Relaxed structures from a DFT study of P on O's site in free-standing monolayer BiOCl

They can include metastable forms and reference structures, such as a clean host or a free molecule. Learned potentials proposed many of the starting structures, and made any amorphous part.

A slab (Bi50Cl50O49P, charge +2, net moment 1 μB), relaxed in r2SCAN+rVV10:
150
Lattice="19.2536 0 0 0 19.2536 0 0 0 21" pbc="T T F"
Cl 3.867 0.137 7.539
Cl 15.43 3.802 7.511
Cl 0.032 -0.001 7.64
Cl 7.701 0.014 7.634
Cl 11.549 0.005 7.634
Cl 15.422 0.095 7.605
Cl 3.793 3.816 7.634
Cl 7.695 3.87 7.629
Cl 11.537 3.861 7.623
Cl 7.682 7.699 7.641
Cl 11.565 7.699 7.637
Cl 15.421 7.687 7.64
Cl 3.842 11.548 7.646
Cl 7.709 11.541 7.638
Cl 11.574 11.566 7.641
Cl 15.396 11.564 7.637
Cl 19.239 11.563 7.643
Cl 3.89 15.364 7.643
Cl 7.705 15.396 7.64
Cl 11.589 15.439 7.649
Cl 19.14 15.415 7.573
Cl 19.211 3.83 7.651
Cl 3.805 7.669 7.658
Cl 19.238 7.668 7.652
Cl 15.436 15.469 7.65
Bi 17.062 2.078 8.747
Bi 2.095 1.831 8.921
Bi 5.825 1.934 8.985
Bi 9.595 1.938 9
Bi 13.361 1.932 8.986
Bi 1.899 5.737 9.021
Bi 5.78 5.792 9.005
Bi 9.606 5.79 9.002
Bi 13.431 5.821 9.008
Bi 17.344 5.83 9.004
Bi 1.918 9.62 9.007
Bi 5.769 9.627 9.005
Bi 9.627 9.63 9.006
Bi 13.479 9.645 9.003
Bi 17.325 9.645 9.009
Bi 1.949 13.478 9.007
Bi 5.789 13.458 8.981
Bi 9.629 13.475 9.002
Bi 13.477 13.473 8.996
Bi 17.33 13.458 8.988
Bi 17.44 17.242 8.978
Bi 5.784 17.29 9.004
Bi 9.629 17.329 8.996
Bi 13.495 17.337 9.011
Bi 1.89 17.367 9.042
O 5.772 0.004 10.246
O 15.364 1.942 10.184
O 17.345 3.781 10.231
O 0.009 17.218 10.199
O 2.135 19.249 10.173
O 13.445 0.028 10.284
O 7.702 1.936 10.28
O 11.516 1.934 10.277
O 3.888 1.964 10.251
O 1.829 3.761 10.304
O 5.783 3.873 10.28
O 9.616 3.869 10.269
O 13.453 3.86 10.257
O 3.812 5.737 10.276
O 7.693 5.797 10.269
O 11.546 5.791 10.27
O 15.406 5.755 10.26
O 19.226 5.769 10.311
O 1.902 7.688 10.278
O 5.748 7.691 10.279
O 9.626 7.711 10.283
O 13.482 7.697 10.273
O 17.328 7.707 10.276
O 3.832 9.617 10.28
O 7.696 9.62 10.269
O 11.56 9.627 10.278
O 15.401 9.629 10.279
O 19.249 9.638 10.282
O 5.776 11.539 10.275
O 1.923 11.566 10.27
O 9.642 11.553 10.272
O 13.477 11.562 10.266
O 17.322 11.562 10.276
O 3.865 13.47 10.272
O 7.717 13.466 10.269
O 11.57 13.501 10.275
O 15.392 13.491 10.283
O 19.248 13.503 10.259
O 1.957 15.39 10.305
O 5.791 15.375 10.271
O 9.637 15.407 10.275
O 13.513 15.446 10.272
O 17.304 15.407 10.26
O 3.892 17.285 10.306
O 7.69 17.317 10.268
O 11.556 17.338 10.268
O 15.468 17.436 10.293
O 9.609 19.251 10.267
O 17.532 0.293 10.392
P 18.955 0.811 10.933
Bi 15.277 0.028 11.55
Bi 3.873 3.86 11.523
Bi 11.517 3.874 11.544
Bi 15.351 3.881 11.497
Bi 3.836 7.708 11.539
Bi 7.696 7.71 11.547
Bi 15.394 7.721 11.542
Bi 0.005 11.587 11.546
Bi 7.7 11.552 11.538
Bi 11.557 11.557 11.542
Bi 0.03 15.432 11.494
Bi 3.894 15.362 11.533
Bi 7.711 15.393 11.547
Bi 11.54 15.407 11.533
Bi 15.394 15.39 11.516
Bi 3.875 19.223 11.498
Bi 7.681 19.244 11.543
Bi 11.49 0 11.553
Bi 7.69 3.862 11.559
Bi 19.225 3.923 11.571
Bi -0.001 7.748 11.563
Bi 11.536 7.723 11.553
Bi 3.849 11.545 11.551
Bi 15.406 11.565 11.557
Cl 9.619 1.929 12.91
Cl 13.475 1.922 12.897
Cl 5.801 1.961 12.903
Cl 1.838 5.717 12.92
Cl 13.508 5.741 12.899
Cl 17.336 5.725 12.903
Cl 5.745 5.759 12.909
Cl 9.631 5.786 12.914
Cl 1.912 9.622 12.914
Cl 5.754 9.61 12.905
Cl 9.639 9.624 12.908
Cl 13.489 9.619 12.909
Cl 17.319 9.627 12.912
Cl 1.929 13.456 12.916
Cl 5.793 13.46 12.91
Cl 9.653 13.493 12.904
Cl 13.506 13.519 12.904
Cl 17.298 13.484 12.901
Cl 5.814 17.318 12.919
Cl 9.631 17.336 12.911
Cl 13.541 17.442 12.919
Cl 1.849 17.429 13.013
Cl 17.345 17.446 13.046
Cl 1.925 1.94 13.121
Cl 17.163 1.966 13.42
Bi 19.169 0.126 13.489

A slab (Bi50Cl50O49P, net moment 1 μB), relaxed in r2SCAN+rVV10:
150
Lattice="19.2536 0 0 0 19.2536 0 0 0 21" pbc="T T F"
Cl 15.244 19.034 7.647
Cl 3.982 3.939 7.727
Cl 3.956 19.137 7.741
Cl 19.163 19.214 7.723
Cl 11.532 3.849 7.815
Cl 7.724 3.855 7.822
Cl 15.375 3.971 7.844
Cl 3.876 7.744 7.848
Cl 7.713 7.719 7.83
Cl 11.529 7.735 7.831
Cl 3.85 11.55 7.83
Cl 15.417 11.535 7.84
Cl 19.246 11.527 7.848
Cl 7.707 11.563 7.823
Cl 11.546 11.556 7.829
Cl 0.009 15.338 7.795
Cl 15.372 15.332 7.802
Cl 3.87 15.364 7.799
Cl 7.722 15.38 7.811
Cl 11.546 15.375 7.815
Cl 7.73 19.249 7.804
Cl 11.532 19.251 7.814
Cl 0.003 3.873 7.904
Cl 15.383 7.737 7.87
Cl 19.244 7.737 7.888
Bi 17.082 1.685 8.876
Bi 2.175 1.951 9.056
Bi 17.305 17.243 9.145
Bi 5.86 1.929 9.19
Bi 9.634 1.923 9.204
Bi 13.414 1.963 9.199
Bi 5.786 5.805 9.216
Bi 9.622 5.793 9.228
Bi 13.452 5.83 9.227
Bi 1.942 9.614 9.237
Bi 5.79 9.637 9.226
Bi 9.624 9.646 9.227
Bi 13.46 9.642 9.24
Bi 17.316 13.437 9.202
Bi 1.936 13.452 9.196
Bi 5.799 13.466 9.208
Bi 9.631 13.475 9.218
Bi 13.464 13.462 9.222
Bi 1.977 17.287 9.157
Bi 5.812 17.308 9.184
Bi 9.637 17.319 9.215
Bi 13.456 17.3 9.188
Bi 1.944 5.775 9.28
Bi 17.308 5.805 9.334
Bi 17.319 9.612 9.253
P 19.161 2.194 10.322
O 17.227 19.183 10.302
O 13.483 0.001 10.429
O 15.407 1.962 10.407
O 2.146 3.867 10.363
O 0.002 17.303 10.41
O 3.885 17.289 10.43
O 15.374 17.278 10.437
O 1.993 19.18 10.413
O 5.817 19.227 10.443
O 3.921 1.877 10.453
O 7.71 1.923 10.473
O 11.552 1.923 10.467
O 9.627 3.85 10.481
O 5.786 3.853 10.454
O 13.436 3.858 10.454
O 3.905 5.843 10.51
O 7.713 5.784 10.498
O 11.53 5.795 10.508
O 15.29 5.854 10.522
O 1.946 7.737 10.545
O 5.813 7.736 10.497
O 9.619 7.718 10.488
O 13.421 7.753 10.51
O 0.003 9.626 10.521
O 3.873 9.645 10.496
O 15.391 9.639 10.51
O 7.712 9.652 10.502
O 11.527 9.657 10.504
O 1.931 11.552 10.495
O 5.785 11.566 10.494
O 9.623 11.568 10.5
O 13.471 11.556 10.511
O 17.33 11.552 10.502
O 0.006 13.465 10.469
O 3.857 13.477 10.473
O 7.709 13.481 10.484
O 11.546 13.473 10.493
O 15.401 13.468 10.482
O 1.933 15.399 10.451
O 5.793 15.382 10.478
O 9.638 15.394 10.486
O 13.465 15.37 10.486
O 17.328 15.379 10.463
O 7.724 17.308 10.477
O 11.549 17.317 10.483
O 9.632 19.251 10.468
O 0.06 5.801 10.587
O 17.323 7.705 10.576
O 17.236 4.157 10.752
Bi 15.412 0 11.654
Bi 3.856 3.856 11.721
Bi 7.698 3.862 11.75
Bi 3.88 15.383 11.712
Bi 15.382 15.392 11.728
Bi 19.252 15.353 11.707
Bi 0.107 19.095 11.71
Bi 3.896 19.237 11.7
Bi 7.718 19.238 11.743
Bi 11.566 19.244 11.74
Bi 11.528 3.867 11.754
Bi 15.333 3.878 11.765
Bi 3.889 7.72 11.783
Bi 7.707 7.718 11.765
Bi 11.529 7.725 11.773
Bi 15.358 7.73 11.807
Bi 0.034 7.769 11.804
Bi 0.006 11.561 11.767
Bi 3.862 11.557 11.753
Bi 7.708 11.561 11.765
Bi 11.539 11.561 11.773
Bi 15.397 11.557 11.768
Bi 7.714 15.396 11.75
Bi 11.55 15.394 11.757
Bi 19.04 4.092 12.076
Cl 1.932 1.863 13.066
Cl 5.808 1.881 13.115
Cl 9.634 1.912 13.119
Cl 13.445 1.876 13.11
Cl 17.299 1.984 13.131
Cl 5.824 5.79 13.144
Cl 9.616 5.757 13.15
Cl 1.913 13.506 13.132
Cl 5.766 13.501 13.145
Cl 17.356 13.503 13.138
Cl 5.785 17.318 13.123
Cl 9.638 17.337 13.14
Cl 13.496 17.339 13.107
Cl 1.87 17.374 13.124
Cl 17.366 17.386 13.074
Cl 2.06 5.831 13.188
Cl 13.401 5.808 13.169
Cl 1.933 9.668 13.176
Cl 5.799 9.662 13.165
Cl 9.615 9.655 13.168
Cl 13.451 9.661 13.177
Cl 17.328 9.678 13.169
Cl 9.627 13.496 13.16
Cl 13.487 13.495 13.155
Cl 17.163 5.949 13.353

A slab (Bi50Cl50O49P, net moment 1 μB), relaxed in r2SCAN+rVV10:
150
Lattice="19.2536 0 0 0 19.2536 0 0 0 21" pbc="T T F"
Cl 4.007 4.069 7.648
Cl 0.088 3.885 7.724
Cl 15.295 3.974 7.737
Cl 15.27 19.15 7.721
Cl 7.72 0.003 7.815
Cl 7.721 3.854 7.814
Cl 11.525 3.854 7.803
Cl 7.708 7.727 7.815
Cl 11.534 7.722 7.812
Cl 15.384 7.739 7.8
Cl 3.882 7.771 7.803
Cl 19.246 7.764 7.795
Cl 7.708 11.547 7.829
Cl 11.546 11.539 7.823
Cl 0.01 11.575 7.848
Cl 3.838 11.567 7.841
Cl 15.404 11.553 7.83
Cl 7.723 15.369 7.831
Cl 11.536 15.382 7.829
Cl 15.376 15.352 7.846
Cl 3.877 19.134 7.843
Cl 11.528 19.247 7.82
Cl 0.013 15.365 7.887
Cl 3.874 15.368 7.871
Cl 19.245 19.233 7.898
Bi 2.171 2.166 8.881
Bi 17.08 1.894 9.048
Bi 1.954 5.862 9.144
Bi 5.84 1.887 9.2
Bi 9.62 1.926 9.202
Bi 13.396 1.925 9.189
Bi 5.801 5.803 9.188
Bi 9.618 5.784 9.215
Bi 13.445 5.796 9.182
Bi 17.281 5.814 9.157
Bi 5.791 9.643 9.222
Bi 9.623 9.628 9.218
Bi 13.456 9.637 9.208
Bi 1.94 9.668 9.202
Bi 17.32 9.651 9.197
Bi 5.793 13.465 9.241
Bi 9.629 13.458 9.227
Bi 13.465 13.466 9.226
Bi 17.311 13.488 9.236
Bi 5.8 17.275 9.227
Bi 9.632 17.31 9.227
Bi 13.467 17.301 9.214
Bi 1.934 13.494 9.253
Bi 1.945 17.304 9.336
Bi 17.308 17.328 9.276
P 0.085 1.654 10.321
O 2.027 3.922 10.305
O 3.846 1.89 10.41
O 15.335 1.972 10.449
O 5.77 3.85 10.431
O 13.44 3.875 10.44
O 17.268 3.922 10.411
O 0.002 5.801 10.41
O 3.88 5.825 10.438
O 15.372 5.814 10.43
O 17.1 19.232 10.354
O 9.627 0.002 10.479
O 7.702 1.928 10.466
O 11.546 1.927 10.47
O 9.623 3.853 10.468
O 7.706 5.786 10.483
O 11.532 5.795 10.477
O 1.927 7.725 10.463
O 5.789 7.733 10.487
O 9.618 7.708 10.486
O 13.463 7.721 10.479
O 17.323 7.704 10.451
O 3.854 9.635 10.483
O 7.708 9.63 10.494
O 11.545 9.621 10.484
O 15.399 9.626 10.473
O 19.249 9.639 10.469
O 5.783 11.547 10.511
O 9.63 11.534 10.499
O 13.47 11.536 10.495
O 1.925 11.552 10.502
O 17.324 11.552 10.495
O 7.726 13.446 10.505
O 11.54 13.45 10.502
O -0.002 13.478 10.521
O 3.863 13.465 10.511
O 15.381 13.457 10.495
O 5.833 15.352 10.509
O 9.633 15.386 10.487
O 13.438 15.364 10.496
O 17.307 15.365 10.544
O 3.961 17.253 10.523
O 7.723 17.31 10.507
O 11.54 17.319 10.496
O 15.346 17.256 10.507
O 5.816 19.247 10.456
O 13.468 19.25 10.45
O 1.931 15.4 10.576
O 19.192 17.304 10.585
O 2.015 18.954 10.751
Bi 3.846 3.853 11.656
Bi 7.692 3.858 11.74
Bi 11.54 3.866 11.742
Bi 15.367 3.865 11.696
Bi 19.159 4.013 11.71
Bi 3.874 7.713 11.728
Bi 15.377 7.72 11.712
Bi 0.005 7.753 11.707
Bi 11.558 19.241 11.748
Bi 15.399 19.249 11.717
Bi 7.706 7.709 11.757
Bi 11.542 7.707 11.75
Bi 3.857 11.549 11.769
Bi 7.714 11.543 11.773
Bi 11.546 11.542 11.765
Bi 15.393 11.547 11.753
Bi 19.249 11.545 11.767
Bi 19.216 15.34 11.802
Bi 3.892 15.375 11.808
Bi 7.724 15.38 11.772
Bi 11.548 15.385 11.764
Bi 15.364 15.385 11.782
Bi 3.92 19.226 11.767
Bi 7.727 19.236 11.754
Bi 0.211 19.018 12.081
Cl 1.945 1.861 13.14
Cl 9.621 1.939 13.117
Cl 5.808 1.975 13.111
Cl 13.448 1.966 13.112
Cl 17.321 1.975 13.063
Cl 1.886 5.716 13.08
Cl 17.386 5.725 13.125
Cl 5.757 5.764 13.108
Cl 9.618 5.765 13.139
Cl 13.471 5.782 13.121
Cl 1.898 9.601 13.139
Cl 13.49 9.602 13.144
Cl 17.342 9.598 13.133
Cl 13.428 17.31 13.142
Cl 9.636 17.35 13.148
Cl 5.766 9.608 13.155
Cl 9.627 9.605 13.16
Cl 1.929 13.426 13.169
Cl 5.802 13.442 13.177
Cl 9.637 13.447 13.168
Cl 13.453 13.44 13.164
Cl 17.323 13.435 13.175
Cl 5.853 17.299 13.168
Cl 17.192 17.269 13.188
Cl 2.092 17.157 13.352

A slab (Bi50Cl50O49P, net moment 1 μB), relaxed in r2SCAN+rVV10:
150
Lattice="19.2536 0 0 0 19.2536 0 0 0 21" pbc="T T F"
Cl 15.243 19.025 7.647
Cl 3.983 3.943 7.728
Cl 3.956 19.127 7.741
Cl 19.164 19.209 7.725
Cl 7.724 3.848 7.824
Cl 11.532 3.843 7.817
Cl 15.376 3.966 7.847
Cl 3.88 7.743 7.85
Cl 7.716 7.716 7.833
Cl 11.529 7.73 7.835
Cl 3.851 11.546 7.832
Cl 15.416 11.529 7.844
Cl 7.707 11.558 7.827
Cl 11.544 11.55 7.832
Cl 0.007 15.331 7.796
Cl 15.371 15.325 7.804
Cl 3.869 15.358 7.802
Cl 7.72 15.376 7.814
Cl 11.544 15.368 7.818
Cl 7.729 19.243 7.806
Cl 11.531 19.244 7.816
Cl 0.005 3.871 7.901
Cl 15.383 7.734 7.873
Cl 19.244 7.735 7.89
Cl 19.247 11.522 7.851
Bi 17.08 1.675 8.877
Bi 2.176 1.947 9.054
Bi 17.301 17.233 9.144
Bi 5.861 1.924 9.192
Bi 9.633 1.918 9.206
Bi 13.412 1.957 9.201
Bi 5.786 5.8 9.218
Bi 9.622 5.789 9.231
Bi 13.453 5.823 9.23
Bi 1.942 9.609 9.239
Bi 5.79 9.631 9.229
Bi 9.625 9.64 9.231
Bi 13.461 9.635 9.244
Bi 1.936 13.445 9.199
Bi 17.316 13.429 9.205
Bi 5.799 13.46 9.211
Bi 9.632 13.469 9.222
Bi 13.464 13.455 9.226
Bi 1.977 17.282 9.157
Bi 5.812 17.303 9.186
Bi 9.636 17.313 9.218
Bi 13.454 17.294 9.19
Bi 1.944 5.77 9.28
Bi 17.31 5.797 9.336
Bi 17.319 9.604 9.255
P 19.163 2.192 10.317
O 17.226 19.174 10.303
O 15.407 1.953 10.408
O 2.149 3.866 10.362
O 0 17.297 10.41
O 3.883 17.284 10.432
O 15.373 17.272 10.438
O 1.99 19.176 10.41
O 5.815 19.221 10.444
O 13.483 19.248 10.431
O 3.92 1.874 10.454
O 7.71 1.917 10.474
O 11.552 1.917 10.469
O 5.788 3.848 10.455
O 9.627 3.844 10.483
O 13.437 3.851 10.457
O 3.908 5.841 10.51
O 7.714 5.779 10.501
O 11.531 5.788 10.511
O 15.292 5.846 10.526
O 1.947 7.734 10.548
O 5.815 7.733 10.5
O 9.62 7.712 10.492
O 13.421 7.746 10.513
O 0.004 9.621 10.523
O 3.873 9.641 10.498
O 7.713 9.648 10.506
O 15.391 9.633 10.514
O 11.527 9.651 10.509
O 1.931 11.547 10.497
O 17.33 11.546 10.506
O 5.785 11.562 10.498
O 9.623 11.563 10.504
O 13.471 11.55 10.515
O 0.006 13.459 10.471
O 3.857 13.472 10.475
O 7.709 13.476 10.488
O 11.546 13.467 10.497
O 15.401 13.462 10.485
O 1.932 15.394 10.452
O 5.792 15.377 10.481
O 9.637 15.389 10.49
O 13.465 15.364 10.489
O 17.327 15.373 10.464
O 7.723 17.303 10.48
O 11.548 17.311 10.486
O 9.632 19.245 10.471
O 0.062 5.797 10.587
O 17.323 7.7 10.579
O 17.24 4.148 10.751
Bi 3.855 3.85 11.721
Bi -0.001 15.346 11.708
Bi 3.879 15.377 11.714
Bi 15.382 15.385 11.73
Bi 0.097 19.085 11.707
Bi 3.891 19.232 11.699
Bi 7.715 19.233 11.745
Bi 11.563 19.238 11.743
Bi 15.407 19.246 11.655
Bi 7.697 3.858 11.752
Bi 11.527 3.861 11.757
Bi 15.334 3.871 11.766
Bi 3.888 7.715 11.785
Bi 7.706 7.713 11.769
Bi 11.53 7.718 11.776
Bi 15.359 7.722 11.81
Bi 0.035 7.761 11.806
Bi 15.398 11.55 11.772
Bi 0.005 11.554 11.77
Bi 3.862 11.55 11.756
Bi 7.708 11.555 11.769
Bi 11.54 11.555 11.777
Bi 7.713 15.39 11.754
Bi 11.55 15.389 11.76
Bi 19.044 4.081 12.078
Cl 1.933 1.867 13.063
Cl 5.806 1.875 13.116
Cl 9.633 1.905 13.121
Cl 13.448 1.869 13.112
Cl 17.305 1.979 13.133
Cl 5.826 5.785 13.146
Cl 1.912 13.504 13.135
Cl 5.764 13.498 13.148
Cl 17.356 13.499 13.141
Cl 5.781 17.315 13.124
Cl 9.637 17.332 13.143
Cl 13.497 17.333 13.111
Cl 1.867 17.374 13.123
Cl 17.371 17.382 13.077
Cl 9.616 5.749 13.153
Cl 2.061 5.827 13.189
Cl 13.403 5.8 13.172
Cl 1.934 9.664 13.179
Cl 5.799 9.659 13.168
Cl 9.615 9.65 13.172
Cl 13.451 9.656 13.181
Cl 17.33 9.674 13.172
Cl 9.625 13.492 13.164
Cl 13.488 13.49 13.159
Cl 17.166 5.942 13.353

A slab (Bi50Cl50O49P, net moment 1 μB), relaxed in r2SCAN+rVV10:
150
Lattice="19.2536 0 0 0 19.2536 0 0 0 21" pbc="T T F"
Cl 15.288 4.022 7.54
Cl 0.106 19.124 7.53
Cl 7.717 0.001 7.642
Cl 11.573 0.019 7.634
Cl 15.383 0.032 7.622
Cl 7.671 3.862 7.641
Cl 11.529 3.874 7.624
Cl 19.178 3.87 7.624
Cl 0.001 7.73 7.646
Cl 7.681 7.692 7.648
Cl 11.529 7.729 7.631
Cl 15.363 7.769 7.631
Cl 7.728 11.525 7.643
Cl 11.56 11.572 7.644
Cl 15.399 11.583 7.648
Cl 3.955 15.301 7.626
Cl 19.219 15.315 7.581
Cl 7.748 15.373 7.639
Cl 11.592 15.432 7.649
Cl 3.994 19.224 7.567
Cl 3.831 3.863 7.684
Cl 3.817 7.675 7.673
Cl 3.864 11.519 7.655
Cl 0.001 11.556 7.658
Cl 15.414 15.425 7.661
Bi 17.165 2.178 8.788
Bi 5.707 1.911 9.007
Bi 9.58 1.934 9.012
Bi 13.415 1.953 8.986
Bi 5.737 5.752 9.025
Bi 9.59 5.785 9.028
Bi 13.426 5.843 9.006
Bi 17.294 5.899 9.011
Bi 1.92 9.598 9.043
Bi 5.769 9.6 9.047
Bi 9.622 9.629 9.037
Bi 13.466 9.666 9.037
Bi 17.323 9.682 9.045
Bi 1.964 13.445 9.039
Bi 5.82 13.435 9.025
Bi 9.65 13.475 9.034
Bi 13.497 13.502 9.027
Bi 17.35 13.512 9.021
Bi 1.976 17.253 9.035
Bi 5.805 17.28 9.009
Bi 9.652 17.332 9.02
Bi 13.552 17.363 9.009
Bi 1.82 1.665 9.088
Bi 1.87 5.694 9.067
Bi 17.51 17.356 9.051
O 15.411 1.98 10.22
O 17.263 3.963 10.209
O 0.093 17.162 10.195
O 2.221 19.086 10.174
O 9.624 0.01 10.281
O 13.492 0.049 10.28
O 17.538 0.097 10.325
O 3.83 1.923 10.318
O 7.683 1.924 10.283
O 11.54 1.942 10.264
O 5.747 3.85 10.306
O 9.607 3.854 10.282
O 13.457 3.885 10.261
O 3.791 5.726 10.307
O 7.684 5.773 10.291
O 11.525 5.793 10.294
O 15.351 5.84 10.279
O 19.196 5.807 10.31
O 1.902 7.687 10.309
O 5.746 7.676 10.311
O 9.616 7.703 10.302
O 13.447 7.745 10.3
O 17.301 7.747 10.312
O 3.842 9.609 10.314
O 7.702 9.606 10.305
O 11.541 9.642 10.31
O 19.25 9.641 10.311
O 15.39 9.664 10.301
O 5.8 11.518 10.315
O 1.935 11.552 10.313
O 9.647 11.55 10.301
O 13.474 11.579 10.303
O 17.33 11.576 10.31
O 3.903 13.435 10.303
O 0.016 13.494 10.288
O 7.749 13.451 10.307
O 11.574 13.509 10.306
O 15.403 13.503 10.308
O 2.012 15.337 10.342
O 5.84 15.331 10.304
O 9.658 15.415 10.293
O 13.523 15.449 10.291
O 17.329 15.419 10.3
O 3.964 17.202 10.331
O 7.72 17.317 10.294
O 11.578 17.357 10.278
O 15.477 17.426 10.298
O 5.774 19.232 10.267
O 1.759 3.772 10.357
P 18.822 1.187 10.666
Bi 11.544 0.017 11.543
Bi 15.378 0.068 11.509
Bi 3.815 3.813 11.54
Bi 11.51 3.87 11.54
Bi 15.327 3.93 11.502
Bi 0.059 15.427 11.52
Bi 11.576 15.434 11.545
Bi 15.426 15.426 11.535
Bi 3.9 19.17 11.517
Bi 7.703 19.25 11.543
Bi 7.663 3.834 11.558
Bi 19.133 3.907 11.604
Bi 3.821 7.674 11.574
Bi 7.679 7.682 11.566
Bi 11.524 7.724 11.567
Bi 19.244 7.728 11.58
Bi 15.368 7.756 11.572
Bi 3.865 11.52 11.58
Bi 7.718 11.537 11.572
Bi 0.01 11.58 11.574
Bi 11.56 11.571 11.571
Bi 15.409 11.592 11.578
Bi 3.942 15.322 11.57
Bi 7.74 15.391 11.567
Cl 9.631 1.929 12.934
Cl 13.486 1.943 12.908
Cl 5.797 1.951 12.948
Cl 5.748 5.751 12.947
Cl 13.474 5.766 12.94
Cl 9.664 17.357 12.943
Cl 13.548 17.45 12.928
Cl 1.872 5.788 12.968
Cl 9.621 5.765 12.951
Cl 17.243 5.824 12.965
Cl 1.919 9.616 12.962
Cl 5.771 9.593 12.963
Cl 9.634 9.619 12.962
Cl 13.465 9.651 12.968
Cl 17.311 9.654 12.962
Cl 1.951 13.426 12.976
Cl 5.835 13.43 12.978
Cl 9.671 13.495 12.957
Cl 13.502 13.529 12.952
Cl 17.307 13.487 12.951
Cl 5.854 17.289 12.975
Cl 1.902 17.381 13.028
Bi 19.188 0.184 13.147
Cl 17.344 17.38 13.058
Cl 1.943 1.99 13.18
Cl 17.135 1.952 13.47

A slab (Bi50Cl50O49P, charge +1), relaxed in r2SCAN+rVV10:
150
Lattice="19.2536 0 0 0 19.2536 0 0 0 21" pbc="T T F"
Cl 15.216 3.955 7.516
Cl 15.423 0.08 7.666
Cl 11.437 3.877 7.699
Cl 11.506 7.747 7.727
Cl 15.388 7.76 7.731
Cl 11.512 19.225 7.736
Cl 0.097 3.696 7.789
Cl 3.838 3.819 7.844
Cl 7.63 3.836 7.784
Cl 3.802 7.662 7.82
Cl 7.647 7.703 7.772
Cl 19.25 7.691 7.777
Cl 3.807 11.54 7.805
Cl 7.711 11.541 7.77
Cl 0.003 11.582 7.817
Cl 11.597 11.604 7.76
Cl 15.44 11.618 7.772
Cl 7.735 15.362 7.775
Cl 11.627 15.443 7.772
Cl 15.589 15.56 7.832
Cl 0.173 19.142 7.759
Cl 7.683 19.225 7.796
Cl 3.849 15.371 7.866
Cl 19.239 15.495 7.899
Cl 3.875 19.121 7.901
Bi 16.878 2.168 8.701
Bi 9.516 1.938 9.125
Bi 13.262 1.979 9.061
Bi 9.547 5.793 9.127
Bi 13.379 5.856 9.091
Bi 17.304 5.869 9.138
Bi 9.608 9.628 9.135
Bi 13.464 9.661 9.121
Bi 17.317 9.651 9.149
Bi 9.644 13.462 9.138
Bi 9.635 17.315 9.132
Bi 13.507 17.363 9.146
Bi 1.824 1.789 9.188
Bi 5.704 1.895 9.209
Bi 1.868 5.672 9.224
Bi 5.711 5.734 9.177
Bi 1.918 9.573 9.176
Bi 5.755 9.585 9.169
Bi 1.981 13.431 9.23
Bi 5.811 13.424 9.172
Bi 13.506 13.497 9.156
Bi 17.351 13.467 9.19
Bi 5.816 17.25 9.201
Bi 17.494 17.29 9.254
Bi 2.016 17.29 9.373
O 17.555 0.627 10.226
O 15.266 2.022 10.199
O 13.358 3.898 10.307
O 17.224 3.865 10.302
O 15.338 5.826 10.323
O 13.439 0.053 10.378
O 7.679 1.916 10.444
O 11.48 1.938 10.382
O 9.579 3.866 10.387
O 7.663 5.775 10.422
O 11.488 5.817 10.377
O 19.172 5.763 10.426
O 5.739 7.68 10.439
O 9.595 7.72 10.401
O 13.426 7.731 10.371
O 17.293 7.708 10.399
O 3.828 9.596 10.444
O 7.693 9.615 10.411
O 11.549 9.649 10.395
O 19.233 9.601 10.442
O 15.386 9.651 10.395
O 5.787 11.515 10.448
O 9.661 11.552 10.41
O 13.493 11.584 10.395
O 17.328 11.553 10.438
O 3.875 13.403 10.45
O 7.749 13.425 10.416
O 11.606 13.511 10.407
O 15.428 13.518 10.445
O 9.67 15.384 10.413
O 13.55 15.481 10.413
O 11.571 17.341 10.391
O 15.508 17.483 10.418
O 9.609 19.244 10.397
O 3.861 1.841 10.54
O 1.811 3.738 10.499
O 5.733 3.827 10.462
O 3.793 5.716 10.467
O 1.89 7.662 10.45
O 1.912 11.519 10.464
O 0.004 13.465 10.5
O 5.864 15.31 10.452
O 17.382 15.419 10.481
O 7.743 17.289 10.454
O 5.82 19.205 10.469
O 1.961 15.351 10.588
O 3.992 17.216 10.563
O 0.037 17.331 10.694
P 18.923 1.345 10.778
O 2.099 19.024 10.785
Bi 11.477 3.903 11.635
Bi 15.3 3.905 11.585
Bi 11.511 0.017 11.66
Bi 15.294 0.13 11.654
Bi 3.764 3.781 11.722
Bi 7.65 3.846 11.707
Bi 3.814 7.647 11.724
Bi 7.667 7.688 11.689
Bi 11.507 7.731 11.664
Bi 15.347 7.721 11.655
Bi 19.233 7.666 11.703
Bi 0.008 11.48 11.731
Bi 3.867 11.488 11.719
Bi 7.718 11.524 11.693
Bi 11.56 11.557 11.675
Bi 15.399 11.562 11.693
Bi 7.756 15.359 11.707
Bi 11.567 15.413 11.661
Bi 15.428 15.45 11.693
Bi 7.753 19.225 11.711
Bi 19.015 3.821 11.797
Bi 0.043 15.254 11.8
Bi 3.96 15.306 11.797
Bi 4.044 19.19 11.821
Bi 0.475 18.809 12.405
Cl 13.456 1.929 12.991
Cl 13.427 5.791 13.01
Cl 17.146 5.829 13.043
Cl 13.468 9.647 13.047
Cl 13.597 17.521 13.032
Cl 9.639 1.927 13.055
Cl 5.859 1.952 13.142
Cl 1.894 5.794 13.089
Cl 5.762 5.769 13.074
Cl 9.619 5.788 13.052
Cl 1.889 9.586 13.092
Cl 5.78 9.596 13.081
Cl 9.654 9.634 13.059
Cl 17.278 9.615 13.062
Cl 1.925 13.37 13.135
Cl 5.864 13.384 13.119
Cl 9.715 13.475 13.064
Cl 13.531 13.549 13.051
Cl 17.294 13.494 13.108
Cl 5.948 17.217 13.146
Cl 9.701 17.327 13.072
Cl 17.245 17.527 13.091
Cl 1.902 1.901 13.21
Cl 17.007 2.178 13.227
Cl 2.382 16.939 13.484
